Ni2CoAl (space group I4/mmm)
functional: r2SCAN
Co NQCC (absolute value): 31.5 MHz
highest nuclear quadrupole resonance frequency of cobalt: 6.75 MHz
EFG tensor eigenvalue V$_{zz}$ for Al: -0.06 ×10²¹ V/m²
electric field gradient asymmetry η at the aluminum nucleus: 0.00
Al NQCC (absolute value): 0.220 MHz
highest nuclear quadrupole resonance frequency of aluminum: 0.066 MHz

cubic CrSbS (space group P2$_{1}$3)
functional: r2SCAN
Sb NQCC (absolute value): 757 MHz
highest nuclear quadrupole resonance frequency of antimony: 227 MHz
EFG tensor eigenvalue V$_{zz}$ for S: 7.30 ×10²¹ V/m²
electric field gradient asymmetry η at the sulfur nucleus: 0.00
S NQCC (absolute value): 12.3 MHz
highest nuclear quadrupole resonance frequency of sulfur: 6.13 MHz

monoclinic barium lanthanum manganese nitride (BaLaMnN$_{4}$) (space group P2$_{1}$/m)
functional: r2SCAN
La NQCC (absolute value): 52.8 MHz
highest nuclear quadrupole resonance frequency of lanthanum: 10.4 MHz
EFG tensor eigenvalue V$_{zz}$ for Mn: -1.87 ×10²¹ V/m²
electric field gradient asymmetry η at the manganese nucleus: 0.08
Mn NQCC (absolute value): 14.9 MHz
highest nuclear quadrupole resonance frequency of manganese: 4.46 MHz

Mo2N (space group I41/amd)
functional: r2SCAN
N NQCC (absolute value): 0.490 MHz
highest nuclear quadrupole resonance frequency of nitrogen: 0.367 MHz

orthorhombic calcium molybdenum boride (CaMo$_{2}$B$_{6}$) (space group Immm)
functional: r2SCAN
Mo NQCC (absolute value): 3.73 MHz
highest nuclear quadrupole resonance frequency of molybdenum: 1.11 MHz

trigonal CsNaWBr6 (cesium sodium tungsten bromide) (space group P-31c, trigonal)
functional: r²SCAN+U+rVV10
Br NQCC (absolute value): 216 MHz
highest nuclear quadrupole resonance frequency of bromine: 109 MHz

C12H12AlCl2N (space group P21)
functional: r²SCAN+rVV10
Al NQCC (absolute value): 15.1 MHz
highest nuclear quadrupole resonance frequency of aluminum: 4.43 MHz

rhombohedral cesium potassium copper antimonide (Cs$_{4}$KCuSb$_{2}$) (space group R$\bar{3}$m)
functional: r²SCAN+rVV10
Cu NQCC (absolute value): 45.3 MHz
highest nuclear quadrupole resonance frequency of copper: 22.7 MHz
EFG tensor eigenvalue V$_{zz}$ for Sb: 0.00 ×10²¹ V/m²

Zn2Ga2Al3 (space group C2/m)
functional: r2SCAN
Ga NQCC (absolute value): 12.4 MHz
highest nuclear quadrupole resonance frequency of gallium: 6.22 MHz

tetragonal intermetallic Ni$_{2}$CuZn (space group I4/mmm)
functional: r2SCAN
Cu NQCC (absolute value): 7.13 MHz
highest nuclear quadrupole resonance frequency of copper: 3.57 MHz
EFG tensor eigenvalue V$_{zz}$ for Zn: -1.06 ×10²¹ V/m²
electric field gradient asymmetry η at the zinc nucleus: 0.00
Zn NQCC (absolute value): 3.13 MHz
highest nuclear quadrupole resonance frequency of zinc: 0.940 MHz

triclinic C$_{14}$H$_{12}$ClIN$_{2}$O$_{4}$ (space group P$\bar{1}$)
functional: r²SCAN+rVV10
Cl NQCC (absolute value): 69.3 MHz
highest nuclear quadrupole resonance frequency of chlorine: 34.9 MHz

triclinic K$_{2}$Mn(SeO$_{4}$)$_{2}$·2H$_{2}$O (space group P$\bar{1}$)
functional: r²SCAN+U
Mn NQCC (absolute value): 15.3 MHz
highest nuclear quadrupole resonance frequency of manganese: 4.32 MHz
EFG tensor eigenvalue V$_{zz}$ for Se: -2.58 ×10²¹ V/m²
electric field gradient asymmetry η at the selenium nucleus: 0.52

tetragonal zirconium vanadium germanide (Zr$_{2}$VGe$_{2}$) (space group P4/mbm)
functional: r2SCAN
V NQCC (absolute value): 0.714 MHz
highest nuclear quadrupole resonance frequency of vanadium: 0.142 MHz
EFG tensor eigenvalue V$_{zz}$ for Ge: 7.91 ×10²¹ V/m²
electric field gradient asymmetry η at the germanium nucleus: 0.33
Ge NQCC (absolute value): 37.5 MHz
highest nuclear quadrupole resonance frequency of germanium: 6.20 MHz

LaMnSb2 (space group P4/nmm)
functional: r²SCAN+rVV10
Mn NQCC (absolute value): 9.40 MHz
highest nuclear quadrupole resonance frequency of manganese: 2.82 MHz

hexagonal thorium nickel hydride (ThNi$_{2}$H$_{2}$) (space group P6/mmm)
functional: r2SCAN
Ni NQCC (absolute value): 13.2 MHz
highest nuclear quadrupole resonance frequency of nickel: 6.59 MHz
EFG tensor eigenvalue V$_{zz}$ for H: 0.30 ×10²¹ V/m²
electric field gradient asymmetry η at the hydrogen nucleus: 0.00
H NQCC (absolute value): 0.021 MHz
highest nuclear quadrupole resonance frequency of hydrogen: 0.016 MHz

monoclinic magnesium niobium oxide (MgNb$_{2}$O$_{6}$) (space group P2$_{1}$/c)
functional: r2SCAN
Nb NQCC (absolute value): 61.6 MHz
highest nuclear quadrupole resonance frequency of niobium: 9.71 MHz

Au2InAl2 (space group P63/mmc)
functional: r2SCAN
Al NQCC (absolute value): 3.02 MHz
highest nuclear quadrupole resonance frequency of aluminum: 0.907 MHz

hexagonal intermetallic ZrNi$_{2}$Al$_{3}$ (space group P6/mmm)
functional: r2SCAN
Ni NQCC (absolute value): 5.24 MHz
highest nuclear quadrupole resonance frequency of nickel: 2.62 MHz
EFG tensor eigenvalue V$_{zz}$ for Al: 1.86 ×10²¹ V/m²
electric field gradient asymmetry η at the aluminum nucleus: 0.70
Al NQCC (absolute value): 6.58 MHz
highest nuclear quadrupole resonance frequency of aluminum: 1.83 MHz

tetragonal intermetallic SrScPt$_{2}$Cu (space group I$\bar{4}$m2)
functional: r2SCAN
Sc NQCC (absolute value): 10.7 MHz
highest nuclear quadrupole resonance frequency of scandium: 2.29 MHz
EFG tensor eigenvalue V$_{zz}$ for Cu: -1.37 ×10²¹ V/m²
electric field gradient asymmetry η at the copper nucleus: 0.00
Cu NQCC (absolute value): 7.30 MHz
highest nuclear quadrupole resonance frequency of copper: 3.65 MHz

trigonal AcSiBO$_{5}$ (space group P3$_{1}$21)
functional: r2SCAN
B NQCC (absolute value): 0.447 MHz
highest nuclear quadrupole resonance frequency of boron: 0.240 MHz

triclinic C$_{13}$H$_{13}$BrCuN$_{2}$O$_{2}$ (space group P$\bar{1}$)
functional: r²SCAN+rVV10
Br NQCC (absolute value): 198 MHz
highest nuclear quadrupole resonance frequency of bromine: 100 MHz

orthorhombic rubidium gadolinium cadmium sulfide (RbGdCdS$_{3}$) (space group Cmcm)
functional: r²SCAN+rVV10
Gd NQCC (absolute value): 271 MHz
highest nuclear quadrupole resonance frequency of gadolinium: 146 MHz
EFG tensor eigenvalue V$_{zz}$ for Cd: -8.75 ×10²¹ V/m²
electric field gradient asymmetry η at the cadmium nucleus: 0.01

tetragonal hafnium tantalum copper silicide (HfTaCu$_{2}$Si$_{4}$) (space group P4mm)
functional: r2SCAN
Ta NQCC (absolute value): 664 MHz
highest nuclear quadrupole resonance frequency of tantalum: 142 MHz
EFG tensor eigenvalue V$_{zz}$ for Cu: 1.64 ×10²¹ V/m²
electric field gradient asymmetry η at the copper nucleus: 0.16
Cu NQCC (absolute value): 8.70 MHz
highest nuclear quadrupole resonance frequency of copper: 4.37 MHz

Ca2LaAg2 (space group P4/mbm)
functional: r2SCAN
La NQCC (absolute value): 15.5 MHz
highest nuclear quadrupole resonance frequency of lanthanum: 3.33 MHz
EFG tensor eigenvalue V$_{zz}$ for Ag: 5.36 ×10²¹ V/m²
electric field gradient asymmetry η at the silver nucleus: 0.92

tetragonal calcium scandium bismuth oxide (Ca$_{2}$Sc$_{4}$Bi$_{3}$O$_{2}$) (space group I4/mmm)
functional: r2SCAN
Sc NQCC (absolute value): 20.0 MHz
highest nuclear quadrupole resonance frequency of scandium: 3.83 MHz
EFG tensor eigenvalue V$_{zz}$ for O: -0.64 ×10²¹ V/m²
electric field gradient asymmetry η at the oxygen nucleus: 0.00
O NQCC (absolute value): 0.398 MHz
highest nuclear quadrupole resonance frequency of oxygen: 0.119 MHz

tetragonal Ba$_{4}$KAs$_{3}$O (space group I4/mcm)
functional: r²SCAN+rVV10
Ba NQCC (absolute value): 43.4 MHz
highest nuclear quadrupole resonance frequency of barium: 25.1 MHz
EFG tensor eigenvalue V$_{zz}$ for O: -0.43 ×10²¹ V/m²
electric field gradient asymmetry η at the oxygen nucleus: 0.00
O NQCC (absolute value): 0.269 MHz
highest nuclear quadrupole resonance frequency of oxygen: 0.081 MHz

tetragonal NiSrSiN (space group P4/nmm)
functional: r2SCAN
Ni NQCC (absolute value): 12.1 MHz
highest nuclear quadrupole resonance frequency of nickel: 6.06 MHz
EFG tensor eigenvalue V$_{zz}$ for Si: -5.77 ×10²¹ V/m²
electric field gradient asymmetry η at the silicon nucleus: 0.00
EFG tensor eigenvalue V$_{zz}$ for N: -0.62 ×10²¹ V/m²
electric field gradient asymmetry η at the nitrogen nucleus: 0.00

orthorhombic AsOF (space group Pna2$_{1}$)
functional: r²SCAN+rVV10
O NQCC (absolute value): 7.29 MHz
highest nuclear quadrupole resonance frequency of oxygen: 2.06 MHz
EFG tensor eigenvalue V$_{zz}$ for F: 16.4 ×10²¹ V/m²
electric field gradient asymmetry η at the fluorine nucleus: 0.11

tetragonal scandium magnesium germanide (ScMgGe$_{2}$) (space group P4/mmm)
functional: r2SCAN
Mg NQCC (absolute value): 2.65 MHz
highest nuclear quadrupole resonance frequency of magnesium: 0.795 MHz
EFG tensor eigenvalue V$_{zz}$ for Ge: -11.8 ×10²¹ V/m²
electric field gradient asymmetry η at the germanium nucleus: 0.68
Ge NQCC (absolute value): 56.0 MHz
highest nuclear quadrupole resonance frequency of germanium: 8.97 MHz

monoclinic Pd$_{3}$NiTiZr$_{2}$As$_{4}$ (space group Pm)
functional: r2SCAN
Ni NQCC (absolute value): 6.90 MHz
highest nuclear quadrupole resonance frequency of nickel: 3.59 MHz

tetragonal titanium iridium boride (Ti$_{2}$IrB$_{2}$) (space group P4/mbm)
functional: r2SCAN
B NQCC (absolute value): 0.169 MHz
highest nuclear quadrupole resonance frequency of boron: 0.087 MHz

triclinic C$_{16}$H$_{18}$Br$_{2}$N$_{2}$NiO$_{2}$S$_{4}$ (space group P$\bar{1}$)
functional: r²SCAN+rVV10
Ni NQCC (absolute value): 2.27 MHz
highest nuclear quadrupole resonance frequency of nickel: 1.18 MHz
EFG tensor eigenvalue V$_{zz}$ for O: 15.4 ×10²¹ V/m²
electric field gradient asymmetry η at the oxygen nucleus: 0.37
O NQCC (absolute value): 9.54 MHz
highest nuclear quadrupole resonance frequency of oxygen: 2.79 MHz